Computed values

With r2SCAN+rVV10, we obtain for a shorted capacitor of wurtzite Al0.86Sc0.14N (0001) between MoSi2(110) electrodes (8 cation planes thick, ordered alloy with zigzag chains of the rarer cation, tetragonal MoSi2 strained to fit the film, abrupt single-domain model, at the interface that the polarization points toward) (remark: not checked against measurements; the electrode is strained by up to 7.5%; an electrode reconstructed) an areal density of Sc(film)–Si(electrode) contacts of 3.3 per nm², a shortest distance from a film scandium atom to an electrode silicon atom of 2.72 Å, an average Sc(film)–Si(electrode) contact distance of 2.79 Å, an areal density of Sc(film)–Mo(electrode) contacts of 3.3 per nm², a shortest distance from a film scandium atom to an electrode molybdenum atom of 3.30 Å and an average Sc(film)–Mo(electrode) contact distance of 3.49 Å.